## Ba3Ir4KO24Sr4Ta4 (P-3m1), neutral O vacancy (V_O), O-rich
DFT-r2SCAN results
formation energy: 3.2 eV

## ordered Zr2.5Ti0.5N2 (Cm)
DFT-r2SCAN results
bulk modulus: 189 GPa

## Au2PdRb2(010) surface (Cmce)
r²SCAN+rVV10 results
work function: 1.8 eV

## MgB4 (Pnma)
DFT-HSE06 results
calculated least direct gap: 1.08 eV

## Gd2Fe2I (P63/mmc), face: (0 0 1)
r²SCAN, with faces that a learned potential relaxed and DFT didn't results
formation energy of a 5 nm particle, from slabs that a learned potential relaxed and DFT didn't: -0.251 eV per atom

## Ba2LiTe3Tl(001) surface (Cmce)
r²SCAN+rVV10 results
surface energy: 0.3 J/m2

## ordered Ga0.75Al1.25O3 (R3)
DFT-HSE06 results
calculated least direct gap: 6.39 eV
calculated band gap with spin-orbit coupling: 6.32 eV

## C9Hf3SbTlZr7 (P3m1)
DFT-r2SCAN results
net magnetic moment: 0.0 μB/atom

## RbSc13Ti6S32 (P2/m)
r²SCAN+rVV10 results
formation energy: -1.9 eV/atom

## LaSF (P4/nmm)
DFT-r2SCAN results
net magnetic moment: 0.0 μB/atom

## Ge2NbZr2 (Cmmm)
DFT-r2SCAN results
volume: 19 Å³/atom

## Al3AsP2 (Cmc21)
DFT-r2SCAN results
bulk modulus: 85 GPa

## Sc2Si2O7 (P41212), F on O's site
r²SCAN, against HSE06's band edges results
defect's donor level, below the conduction-band bottom: 1.21 eV
defect's acceptor level, above the valence-band top: 5.42 eV
depth of F's deepest level: 1.21 eV

## HgLi4O6Te (C2)
G₀W₀@r²SCAN (with r²SCAN's spin-orbit coupling added) results
calculated least direct gap by G0W0 with spin-orbit coupling: 3.80 eV
calculated excess of the least direct gap over the band gap by G0W0 with spin-orbit coupling: 0.30 eV

## GaSb2Tm6 (P-62m), face: (0 0 1)
DFT-r2SCAN results
share of the equilibrium shape on {0001}: 5 %

## BeP2Si(120) surface (Pna21)
r²SCAN+rVV10 results
ionization energy: 5.5 eV

## K2CuVSe4 (Fddd)
DFT-HSE06 results
calculated band gap: 1.4 eV

## Al3C3Y (Pnma)
DFT-HSE06 results
calculated band gap: 0.8 eV

## Ac2O9Ti3 (I4/mcm)
DFT-r2SCAN results
shear modulus: 72 GPa
Young's modulus: 191 GPa

## Ce2Os3Si (R-3m)
DFT-r2SCAN results
volume: 18 Å³/atom

## Ba2MgTe3 (Pnma), (001) surface
HSE06, as a correction to r²SCAN+rVV10 results
remark: from the mean of two faces 0.8 eV apart
ionisation energy by HSE06 at the most stable face: 5.04 eV
electron affinity by HSE06: 2.79 eV

## AcMo6S8 (R-3)
DFT-r2SCAN results
net magnetic moment: 0.0 μB/atom

## Hf3TaC4 (R-3m)
DFT-r2SCAN results
shear modulus: 213 GPa
Young's modulus: 504 GPa

## AlFeLa2O6 (R32), ion: O, by: vacancy, directions: 1
a search for hops corrected in HSE06 (with a learned potential, which alone relaxed some or all structures) results
remark: here with no correction for the supercell's size
migration barrier for O by vacancies along the easiest path, by HSE06: 0.38 eV